Computed values

formula & symmetry & system & theory & remark & result \\
\hline
Cl/diamond(100), coverage 2.0 Cl nm⁻², adsorbed on the clean 2×1 reconstruction with symmetric dimers & - & surface area of 1.01 nm² per cell & rev-vdW-DF2//r²SCAN+rVV10 & r2SCAN+rVV10 missed its lab check on level shifts; r2SCAN+rVV10's magnetism here may be an artefact & shift of the vacuum level from the unmodified surface, relative to the potential deep in the slab 0.02 eV \\
clean Ta(110) surface & - & C atom (bonded to H and 2 C, and to 2 Ta of the surface; C-C 1.45 to 1.50 Å, C-surface Ta 2.35 to 2.42 Å) of intact adsorbed pyridine, θ = 0.81 nm⁻² & r²SCAN+rVV10 & - & C–H bond length 1.10 Å; z − z(top heavy atom of the adsorbate-free surface) 2.0 Å \\
amorphous In-Ga-Zn oxide (In:Ga:Zn = 1:3:6) & - & O atom (neighbours Ga at 1.86 Å (which has 5 O), Zn at 1.87 Å (4 O), Zn at 1.91 Å (4 O); 2.98 Å from the defect) at an O vacancy (charge +2; the missing O was bonded to 1 Ga and 3 Zn; nearest metals Zn at 1.7 Å, Ga at 2.3 Å, Ga at 2.6 Å, Zn at 2.8 Å and Zn at 2.8 Å) & r2SCAN & such values missed their lab check; a learned potential made the glass; includes a lasting rearrangement of the glass & nuclear quadrupole coupling constant C_Q of ¹⁷O 5.33 MHz; asymmetry parameter η of the electric field gradient tensor 0.48 \\
hydroxylated MgO(111), with 13.1 bridging OH per nm² & - & band of the O-H stretch of weakly hydrogen-bonded OH bonded to Hf and three Mg (the higher in wavenumber of 2 such; one mode per cell) at the reacting site after the step O-H* + Hf(NMe2)4 → O-Hf(NMe2)3* + HNMe2, 0.9 nm² cell & PBEsol & not checked against measurements; the product may have lower forms & absolute IR intensity A per cell (E-field perpendicular to the surface) 5.7 km/mol \\
zincblende GaP & - & Cu atom occupying a Ga lattice site, charge 0, spin 1, about C3v symmetry, nucleus: Ga with 4 P at 2.34 to 2.37 Å, 3.8 Å from the atom with the most spin, mean of 3 alike & HSE06 & sensitive to the k-mesh & Voronoi spin population of the atom 0.011 electrons; site-projected net spin of s character (PAW sphere) 0.001 electrons; spin-up minus spin-down p occupation in the atom's PAW sphere 0.012 electrons; N$_d$↑ − N$_d$↓ in the atom's PAW sphere 0.003 electrons \\
InGaZnO$_4$:Pb (R3m, 25% substitution on the Ga site, [Pb] = 3.1×10²¹ cm⁻³) & - & fixed cell of the undoped crystal (r2SCAN), separate Ga and Zn layers, periodic neutral dopants, 3m site & r2SCAN & not checked against measurements & mean Pb nearest-neighbour bond length 2.140 Å; minimum nearest-neighbour distance of Pb 2.111 Å; maximum nearest-neighbour distance of Pb 2.203 Å; deviation of the lead position from the ideal site 0.10 Å; average bond length of the replaced host atom before doping 1.932 Å \\
reaction Ir(C2H4)2(acac)* + H* → Ir(C2H4)2* + Hacac* on Ir(100) & - & Hacac: acetylacetone (enol), acac: acetylacetonate & rev-vdW-DF2 & this method puts whole depositions too far uphill; a bond is so stretched that an adsorbate may be little more than its pieces & energy of reaction with all species adsorbed separately -1.05 eV \\
Si-Si bond oxidation of SiH$_3$-SiH$_3$ (silicon cluster model) by HO$_2$⁻ in aqueous solution & - & without extra explicit H₂O, c(etchant) = 1 mol/L, stepwise oxidation route & r²SCAN-D4/SMD//B3LYP-D4 & this method missed its lab check; with so few waters the barrier may be far off & Gibbs free energy barrier at 25 °C (largest rise from the reactants or any preceding minimum) 34.3 kJ mol⁻¹; log10 k (Eyring, per bond, k in s⁻¹, 25 °C, 1 M etchant) 6.8 \\
an O vacancy near the interface of SiO2 on Si0.75Ge0.25(110) strained to Si & - & 2.6 Å into the amorphous SiO2 from interface 2, at a site bonded to 2 Si & HISS & one site in one model; the carrier is trapped on other atoms nearby; its rebonding leaves an atom further out short of a bond; the same calculation in HSE06 missed its lab check & effective correlation energy U (negative for negative-U behavior), charge state +1 -1.14 eV \\
W$_2$C & P$\bar{3}$1m, no. 162 & interstitial O, most favorable position, O surrounded by 4 W and 3 C atoms & r2SCAN & - & shortest oxygen-tungsten distance 2.00 Å; shortest oxygen-carbon distance 2.38 Å; distance from O to the nearest ideal W lattice site 1.54 Å \\
rutile SnO2 & P42/mnm & P on O's site, charge +3, P relaxed off the site, like an interstitial beside a vacancy, no free-carrier scattering, 1e20 defects/cm³ & r²SCAN + T-matrix and Boltzmann transport & this method missed its lab check on dopants that give free carriers; the defect's scattering is probably a little low & lattice thermal conductivity perpendicular to the c axis at 300 K 18.0 W/m·K; κ$_L$ ∥ c at 300 K 25.5 W/m·K \\
m-ZrO$_2$ & - & pair made of an Al atom occupying a Zr lattice site and an Y atom occupying a Zr lattice site, charge -1, spin 1/2, about C1 symmetry, nucleus: Zr with 7 O at 2.03 to 2.35 Å, 2.17 Å from the atom with the most spin & PBEsol on HSE06 geometries & this charge is never the stable one & e²qQ/h (⁹¹Zr) -36.3 MHz; Voronoi spin population of the atom -0.013 electrons \\
the reaction Mo(CH2CHCH2)Cp(CO)2* → Mo(CH2CCH2)Cp(CO)2* + H* on Mo(321) precovered with 10.8 H per nm² & - & 1.67 nm² cell & harmonic transition-state theory on rev-vdW-DF2 & this method missed its lab check on clean surfaces' barriers; the barrier may be too low, as DFT didn't follow the whole path; may be too fast, as any rise to the separated fragments isn't counted & log10 of the reactive sticking coefficient at 300 °C, neglecting site blocking by the layer 0.0 \\
HfO$_2$/GaAs(110) interface with a nearby oxygen vacancy & - & 5.4 Å into the amorphous HfO2 from interface 1, the upper (110) face of GaAs against HfO2, at a site bonded to 3 Hf, Fermi level at the VBM of GaAs, against O2 molecules & r2SCAN & one site in one model; not checked against measurements & E$_f$ (q = +1) 5.93 eV; E$_f$ (q = 0) 6.76 eV \\
amorphous Si2N2O & - & reaction Si-N + H2S → Si-SH + H-N of one molecule with one Si-N bond, lowest found in a search over such bonds & PBE0-D3(BJ) on r²SCAN+rVV10 geometries & barely checked against measurements; a learned potential made the glass; probably about 0.2 eV too low, to judge by coupled cluster on molecules; the attacked bond doesn't fully break & energy of the transition state with respect to the separated reactants (free molecule and glass) 1.01 eV \\
single iron adatom at an A-type step, with its square microfacet, on Au(111) & - & - & r²SCAN+rVV10 & the adatom is metastable, as it's lower once it enters or rearranges the surface & energy at the lower step edge relative to the terrace -0.855 eV \\
cubic Y$_2$O$_3$ & - & pair made of a F atom occupying an O lattice site and a Zr atom occupying an Y lattice site, charge +1, spin 1/2, on the Y site with 6 O at a mean 2.28 Å, about C1 symmetry, nucleus: Y with 6 O at 2.25 to 2.34 Å, 3.48 Å from the atom with the most spin & HSE06 & - & Voronoi spin population of the atom 0.004 electrons; site-projected net spin of s character (PAW sphere) 0.001 electrons; spin-up minus spin-down p occupation in the atom's PAW sphere 0.002 electrons; N$_d$↑ − N$_d$↓ in the atom's PAW sphere 0.003 electrons; f-projected spin magnetization within the atom's PAW sphere 0.001 electrons \\
α-Al$_2$O$_3$ & R$\bar{3}$c, no. 167 & pair made of a Hf atom occupying an Al lattice site and interstitial O, charge -1, C1 symmetry, local vibrational mode: the 2nd highest of 3, mostly of atoms other than the defect's O & r2SCAN & - & fraction of the mode's kinetic energy on one O atom 2.14 Å from the defect O atom 0.28; fraction of the mode's kinetic energy on a nearby O atom 0.26; fraction of the mode's kinetic energy on one O atom 2.16 Å from the defect O atom 0.23; mode kinetic energy fraction on the defect O 0.03 \\
ordered Mg$_{0.125}$Zn$_{0.875}$Se & F$\bar{4}$3m, no. 216 & Hf atom occupying a Mg lattice site, ordered structure, atoms exchanged with the bulk elements & HSE06 & a hybrid suits this metal reservoir poorly; not checked against measurements & ΔH$_f$ (E$_F$ = E$_{VBM}$ + E$_g$/2) 1.01 eV; most stable charge state with the Fermi level at midgap 2 e; defect formation energy of the +2 charge state for E$_F$ at the valence band edge -1.49 eV; defect formation energy of the +1 charge state for E$_F$ at the valence band edge 0.33 eV \\
4H-SiC & - & interstitial Au, 4H polytype, charge +2, spin 1/2, about Cs symmetry, nucleus: C with 3 Si at 1.82 to 1.83 Å and 1 Au at 2.04 Å, 3.63 Å from the atom with the most spin & PBEsol on HSE06 geometries & - & ¹³C Fermi contact term a 2.49 MHz; dipolar ¹³C hyperfine coupling constant T (A∥ = a$_{iso}$ + 2T) 8.11 MHz; Voronoi spin population of the atom 0.083 electrons \\
a Si dangling bond (backed by three Si) with N in place of the Si near the interface of Si2N2O on Si(001) & - & 1.0 Å into the Si from interface 2 & HISS & one site in one model; not checked against measurements & passivation reaction energy (negative if exothermic) exchanging atoms with N2 molecules and Si (Fermi level at mid-gap of Si) 0.42 eV \\
monoclinic HfO$_2$ & - & Os atom occupying a Hf lattice site, charge -3, spin 1/2, about C1 symmetry, nucleus: O with 2 Hf at 2.02 to 2.13 Å and 1 Os at 2.09 Å, 2.09 Å from the atom with the most spin & r²SCAN on HSE06 geometries & this charge is never the stable one & quadrupolar coupling constant χ of oxygen-17 -2.49 MHz; Voronoi spin population of the atom 0.012 electrons \\
IrAl & Pm$\bar{3}$m, no. 221 & Mn diffusion by exchange with a vacancy, replacing aluminum, with an aluminum-site vacancy as its partner & r2SCAN & not checked against measurements; the ideal crystal is unstable in this method & E$_b$(solute–vacancy), with E$_b$ > 0 for attraction -0.15 eV \\
lone O ad-atom directly on GaAs(110), with no layer in between & - & - & HSE06//r²SCAN+rVV10 & the same calculation in r2SCAN+rVV10 missed its lab check on barriers; the saddle lies beneath the surface & hopping diffusion barrier E$_{hop}$ along the lowest-barrier direction 2.288 eV; hopping diffusion barrier E$_{hop}$ along the next-easiest direction after the easiest 2.345 eV \\
AlCl3 adsorbed on Al-terminated RuAl(100) precovered with 2.5 (EtCp) per nm² & - & 1.61 nm² cell & RPBE//rev-vdW-DF2 & the same calculation in rev-vdW-DF2 missed its lab check on clean surfaces; the search may have missed a lower arrangement of the layer; the clean surface's cell may differ in width & ΔE$_{ads}$ relative to the clean surface (positive = weaker adsorption) 1.82 eV \\
single Re adatom on α-cristobalite SiO2(101) with 2.4 OSiMe3 and 2.4 OH per nm² & - & no chemical reaction with the support & PBEsol & the same calculation in r2SCAN+rVV10 missed its lab check; an atom lies within the surface; rests on an intact structure that is metastable against reacting with the surface & binding energy relative to the free atom (positive = bound) 0.25 eV \\
amorphous In-Ga-Zn-O (In:Ga:Zn = 1:2:1) & - & O atom (bonded to 2 In and 2 Ga; 3.52 Å from the defect) at an O vacancy holding one H (charge -1; as H on metal; the missing O was bonded to 2 In, 1 Ga and 1 Zn; nearest metals Zn at 1.9 Å, In at 2.3 Å, In at 2.3 Å, Ga at 2.5 Å and In at 3.4 Å) & HSE06 on r²SCAN geometries & such values missed their lab check; a learned potential made the glass; it may ionize in a larger cell; metals trap two of the electrons, and in HSE06 such forms are almost never as stable as charge +1 & nuclear quadrupole coupling constant C_Q of ¹⁷O 2.36 MHz \\
adsorbed layer of P atoms on Rh(100) & - & in-plane cell area 1.16 nm² & r²SCAN+rVV10//rev-vdW-DF2 & a forced packing, past saturation & adlayer formation energy per adsorbate at 14.6/nm², with gaseous PH$_3$ and H$_2$ as reference states -1.41 eV; adlayer formation energy per adsorbate at 16.3/nm², with gaseous PH$_3$ and H$_2$ as reference states -1.17 eV \\
aqueous conversion of [Fe(C6H4O2)(OH)(H2O)2]⁻ (distorted trigonal bipyramidal, quintet, ligand bound by 2 phenolic O) to [Fe(C6H4O2)(OH)]⁻ (trigonal planar, quintet, ligand bound by 2 phenolic O) & - & balanced by liquid water; ligand, in any protonation state: catecholate & ωB97M-V/SMD//B3LYP-D4 with no outer waters & not checked against measurements & Gibbs energy change under standard-state conditions at 25 °C 8.6 kJ mol⁻¹ \\
the second transition state in the aqueous cleavage of the Ti-O bond of TiF3-OSi(OH)3 (a cluster model of a silicate of Ti) by HF with H3O⁺ & - & 3 further explicit waters, etchant at 1 mol/L, its parts already together, a path on which the metal first binds the new group; at this point: H transfer & B3LYP-D4/C-PCM & - & Ti–O distance to the leaving group 2.065 Å; modulus of the imaginary frequency ω$_i$ 500 cm-1 \\
clean (010)-oriented NiSi surface (Pnma convention, b shorter than a and c) & - & O atom (bonded to C and Si, and to Ni of the surface) of intact adsorbed Si(OEt)4, θ = 0.44 nm⁻² & r²SCAN+rVV10 & the thin slab distorts; the surface is metastable, as it has a lower form & O–C bond length 1.46 Å; O–Si bond length 1.62 Å; bond length between adsorbate O and surface Ni 2.21 Å; z − z(top heavy atom of the adsorbate-free surface) 2.2 Å \\
cubic InP & F$\bar{4}$3m, no. 216 & pair made of a C atom occupying a P lattice site and the P vacancy, charge 0, atom: In with 1 C at 2.18 Å and 2 P at 2.55 to 2.56 Å, 2.2 Å from the defect & r2SCAN & - & ground-state Bader charge of In 0.82 e; Bader charge difference Δq of In (defective minus pristine crystal) 0.00 e \\